When Ga4InAlP4Sb2 [P1] is calculated with SOGGA, the electron effective mass is 0.22 m_e.
When AuRb2Cs2I3 [Cmmm] is calculated with r2SCAN meta-GGA, the electron effective mass is 0.80 m_e.
We ran HSE06 hybrid DFT on ZnBeGe2As4 [I-42m] and found that its electron effective mass is 0.13 m_e.
When TaLu2YO7 [Cmcm] is calculated with HSE06 hybrid DFT (remark: doubtful), the electron effective mass is 1.10 m_e.
When SrCa2SSe2 [Immm] is calculated with HSE06 hybrid DFT (remark: doubtful), the electron effective mass is 0.39 m_e.
We ran HISS on Cd2HgBe2S5 [R3m] and found that its electron effective mass is 0.25 m_e.
We ran DFT-LDA on BaCaO2 [P63/mmc] and found that its electron effective mass is 0.66 m_e.
We ran DFT-LDA on LaPbO2F [P21/m] (remark: doubtful) and found that its electron effective mass is 0.89 m_e.
When Cu2BaSiTe3Se [Cm] is calculated with DFT (PBEsol), the electron effective mass is 0.15 m_e.
When SnMg2SiO6 [R3] is calculated with DFT-LDA, the electron effective mass is 0.39 m_e.
We ran r2SCAN meta-GGA on SnCdPb2Te4 [R3m] and found that its electron effective mass is 0.17 m_e.
We ran DFT (PBEsol) on NbCrSr2O6 [C2/m] (remark: not the ground state) and found that its electron effective mass is 0.57 m_e.
We ran r2SCAN+rVV10 on Be3Zn2O5 [R3m] and found that its electron effective mass is 0.57 m_e.
When BaPbS2 [Pm] is calculated with DFT (PBEsol), the electron effective mass is 0.29 m_e.
We ran DFT (PBEsol) on InSeO3F [P21/m] and found that its electron effective mass is 0.59 m_e.
We ran AM05 on La2CdSiO6 [R-3] and found that its electron effective mass is 0.65 m_e.
We ran DFT (PBEsol) on AgAu2TeSe3Cl [Cm] and found that its electron effective mass is 0.42 m_e.
When Cd2BeSSe2 [P3m1] is calculated with HLE17, the electron effective mass is 0.21 m_e.
We ran r2SCAN meta-GGA on ScCuTe2 [R3m] (remark: doubtful: the gap is so narrow that the bands may be inverted) and found that its electron effective mass is 0.60 m_e.
When ZnCdMg2Se2S2 [Cm] is calculated with r2SCAN meta-GGA, the electron effective mass is 0.20 m_e.
We ran DFT (PBEsol) on CsBrCl2 [R-3m] and found that its electron effective mass is 0.89 m_e.
We ran r2SCAN meta-GGA on SnAlCuS4 [I-4] and found that its electron effective mass is 0.28 m_e.
We ran DFT (PBEsol) on Al2B4As3Sb3 [P3m1] and found that its electron effective mass is 0.17 m_e.
We ran r2SCAN+SOC on ZrSrF6 [Fm-3m] (remark: doubtful) and found that its electron effective mass is 3.55 m_e.
When W5S6Se4 [Cm] is calculated with r2SCAN+D3(BJ) (remark: doubtful), the electron effective mass is 0.56 m_e.
When Ca6GeO8 [Fm-3m] is calculated with r2SCAN meta-GGA, the electron effective mass is 0.42 m_e.
We ran r2SCAN meta-GGA on InAlO3 [R3c] and found that its electron effective mass is 0.31 m_e.
We ran r2SCAN meta-GGA on CaIn2PbBr6 [R3] and found that its electron effective mass is 1.16 m_e.
We ran r2SCAN meta-GGA on Al2Ga2InN5 [Imm2] and found that its electron effective mass is 0.22 m_e.
We ran DFT (PBEsol) on AlCs2F5 [P4/mmm] and found that its electron effective mass is 0.61 m_e.
We ran DFT (PBEsol) on WCd2MgN4 [I-42m] and found that its electron effective mass is 0.53 m_e.
We ran r2SCAN meta-GGA on Cs2HgBr3Cl [Cm] and found that its electron effective mass is 0.39 m_e.